Computed values

Task: estimate the r2SCAN meta-GGA result for Li3 S8 Sc3 Ti1 (space group R-3m, #166).
Answer: effective mass of conduction electrons within the a–b plane 1.0 m_0 and electron effective mass along the c axis 2.6 m_0

Q: What does r2SCAN meta-GGA give for Tb5O4(SeO3)2Cl3 (space group C2/m)?
A: The b-axis electron effective mass is 0.92 m_0, the effective electron mass at 2° to the c direction is 1.7 m_0 and the mn* at 2° to the bc-plane normal is 20 m_0.

Task: estimate the r²SCAN+rVV10 result for LiCd2AlTe4 (space group I-4).
Answer: effective mass of conduction electrons within the a–b plane 0.17 m_0 and electron effective mass along the c axis 0.21 m_0

Task: estimate the r2SCAN meta-GGA result for F8 Hg2 In1 Tl1 (space group P-1, #2).
Answer: electron effective mass at 17° from the a axis 1.2 m_0, electron effective mass at 18° from the normal to the ac plane 2.2 m_0 and electron m* at 3° relative to the a–b plane normal 6.3 m_0

Q: What does r²SCAN+U give for Li3 Mn1 O4 (space group Pmn21, #31)?
A: The electron effective mass along the c axis is 1.8 m_0, the electron effective mass me* along the a direction is 4.0 m_0 and the b-axis electron effective mass is 18 m_0.

Q: What does r2SCAN meta-GGA give for N2 S3 Tm4 (space group C2/m, #12)?
A: The b-axis electron effective mass is 0.42 m_0, the electron effective mass at 6° from the a axis is 2.2 m_0 and the electron m* at 6° relative to the a–b plane normal is 6.2 m_0.

Q: What does r2SCAN meta-GGA give for Ga1 H6 Li3 (space group P21/c, #14)?
A: The b-axis electron effective mass is 0.53 m_0, the electron m* at 9° relative to the a–b plane normal is 0.54 m_0 and the electron effective mass at 9° from the a axis is 0.66 m_0.

Task: estimate the r²SCAN+U result for Cd2NiF6 (space group P42/mnm).
Answer: effective mass of conduction electrons within the a–b plane 0.49 m_0 and electron effective mass along the c axis 0.46 m_0

Q: What does r²SCAN+rVV10 give for Cs2CuHgCl6 (space group I4/mmm)?
A: The effective mass of conduction electrons within the a–b plane is 3.2 m_0 and the electron effective mass along the c axis is 4.7 m_0.

Task: estimate the r²SCAN+U+rVV10 result for Br5 Co1 Tl3 (space group I4/mcm, #140).
Answer: effective mass of conduction electrons within the a–b plane 5.9 m_0 and electron effective mass along the c axis 4.7 m_0

Q: What does r²SCAN+rVV10 give for Ca1 Po4 Sc2 (space group P2/m, #10)?
A: The b-axis electron effective mass is 0.29 m_0, the me* along [101] is 0.37 m_0 and the electron effective mass me* at 2° to [10−1] is 4.0 m_0.

Task: estimate the r2SCAN meta-GGA result for Li2 O7 W2 (space group P-1, #2).
Answer: electron effective mass at 5° from the a axis 5.5 m_0, electron m* at 20° relative to the a–b plane normal 7.8 m_0 and electron effective mass me* at 20° to [1−1−1] 27 m_0

Task: estimate the r²SCAN+U result for Ni1 O6 Sn1 Tl2 (space group C2, #5).
Answer: mn* at 4° to the bc-plane normal 0.22 m_0 and conduction-band effective mass normal to that direction 0.19 m_0

Q: What does r2SCAN meta-GGA give for Cl2 H2 O2 Sr1 Yb1 (space group P3m1, #156)?
A: The effective mass of conduction electrons within the a–b plane is 0.44 m_0 and the electron effective mass along the c axis is 0.46 m_0.

Task: estimate the r²SCAN+rVV10 result for Rb3YSc2Se6 (space group C2/m).
Answer: b-axis electron effective mass 0.58 m_0, electron effective mass at 3° from the a axis 0.60 m_0 and electron m* at 3° relative to the a–b plane normal 0.94 m_0

Q: What does r2SCAN meta-GGA give for A-Gd2O3?
A: The effective mass of conduction electrons within the a–b plane is 2.4 m_0 and the electron effective mass along the c axis is 2.3 m_0.

Task: estimate the r²SCAN+U+rVV10 result for C2H10MoN2O10S2 (space group C2/c, #15).
Answer: effective electron mass at 4° to the c direction 4.8 m_0, b-axis electron effective mass 32 m_0 and mn* at 4° to the bc-plane normal 50 m_0

Task: estimate the r²SCAN+rVV10 result for Cs1 Nd1 S2 (space group P63/mmc, #194).
Answer: effective mass of conduction electrons within the a–b plane 0.51 m_0 and electron effective mass along the c axis 0.61 m_0

Task: estimate the r²SCAN+U+rVV10 result for (NH4)2Be2NiF8·6H2O (space group P21/c, #14).
Answer: b-axis electron effective mass 28 m_0 and effective electron mass at 3° to the c direction 46 m_0

Q: What does r²SCAN+rVV10 give for C18H14N2 (space group P21, #4)?
A: The electron m* at 3° relative to the a–b plane normal is 4.2 m_0 and the b-axis electron effective mass is 20 m_0.

Q: What does r²SCAN+U give for Ba3 Fe2 O9 Y1 (space group P3m1, #156)?
A: The effective mass of conduction electrons within the a–b plane is 5.4 m_0.

Task: estimate the r2SCAN meta-GGA result for Ag4ZnF6 (space group P4/mnc).
Answer: effective mass of conduction electrons within the a–b plane 0.47 m_0 and electron effective mass along the c axis 0.45 m_0

Task: estimate the r²SCAN+rVV10 result for InSnAsSe (space group P3m1).
Answer: effective mass of conduction electrons within the a–b plane 0.20 m_0 and electron effective mass along the c axis 0.080 m_0

Q: What does r2SCAN meta-GGA give for Eu1 F1 Mn1 Sb1 (space group P4/nmm, #129)?
A: The effective mass of conduction electrons within the a–b plane is 1.9 m_0 and the electron effective mass along the c axis is 2.5 m_0.

Task: estimate the r2SCAN meta-GGA result for TlIn3F10 (space group Pmma).
Answer: electron effective mass me* along the a direction 0.69 m_0, electron effective mass along the c axis 1.4 m_0 and b-axis electron effective mass 2.0 m_0

Q: What does r2SCAN meta-GGA give for Li1 P1 Pd1 Se4 (space group I4/mcm, #140)?
A: The effective mass of conduction electrons within the a–b plane is 0.94 m_0 and the electron effective mass along the c axis is 0.21 m_0.

Task: estimate the r²SCAN+U result for infinite-layer SrFeO2.
Answer: effective mass of conduction electrons within the a–b plane 0.64 m_0 and electron effective mass along the c axis 0.20 m_0

Task: estimate the r²SCAN+rVV10 result for C12H32CuF2N4O4 (space group P-1).
Answer: me* along [011] 17 m_0

Task: estimate the r2SCAN meta-GGA result for CsCu2F5 (space group P21/c).
Answer: electron effective mass at 5° from the a axis 9.6 m_0 and b-axis electron effective mass 11 m_0

Task: estimate the r2SCAN meta-GGA result for Ca1 Nb1 O6 Ta1 (space group P-31c, #163).
Answer: effective mass of conduction electrons within the a–b plane 4.7 m_0 and electron effective mass along the c axis 8.6 m_0

Task: estimate the r²SCAN+rVV10 result for Er2 K3 La1 S6 (space group C2/m, #12).
Answer: b-axis electron effective mass 0.56 m_0, electron effective mass at 8° from the a axis 0.58 m_0 and electron m* at 8° relative to the a–b plane normal 0.71 m_0

Task: estimate the r2SCAN meta-GGA result for RbB3O5 (space group C2/c).
Answer: electron effective mass me* at 8° to [101] 0.47 m_0, b-axis electron effective mass 0.62 m_0 and electron effective mass me* at 4° to [10−1] 0.68 m_0